Computed values

At the r2SCAN+rVV10 level, the (10-10) surface of α (corundum, R-3c) Ga2O3 (μ_H2O − E_H2O(gas) = -1.0 eV at 0 K, lowest-energy termination among those considered) (remark: this method missed its lab check) shows a γ of 1.19 J/m^2.
According to r2SCAN+rVV10, a single adatom of W on Mo(110) with one quarter of its top-layer sites taken by Ir (remark: not checked against measurements; the added element's arrangement is assumed) has a hopping diffusion barrier E_hop along the lowest-barrier direction of 1.384 eV and an exchange diffusion barrier with a surface atom of 1.784 eV.
At the rev-vdW-DF2//r2SCAN+rVV10 level, the etch step H(g) → H (on the site's neighbour Ge), with the surface's Ge-Ge parted (the first reaction of H• near the Ge-Ge back bond of (*Ge)2GeF2; once the site has reacted with 1 F2) on Ge(111) with a monolayer of F (one on each outermost Ge atom) (supercell cross-section 1.25 nm²) (remark: not checked against measurements; an adsorbed atom starts beneath the surface) shows a product energy relative to the separated reactants of -1.48 eV.
At the r2SCAN ΔSCF on HSE06 geometries level, a Si atom (bonded to 4 Si at 2.34 to 2.35 Å; 2.6 Å from the defect's centre; 8.7 Å into the Si from the interface) at interstitial H (charge -1; 8.4 Å into the Si from the interface) in a stack of SiO2 on Si(110) (remark: atoms' shifts narrowly missed their lab check; one small model of the interface; the frozen core made Si's shifts 12% too large in test molecules) shows a Si 2p core-level shift relative to the same atom in the defect-free structure of -0.54 eV.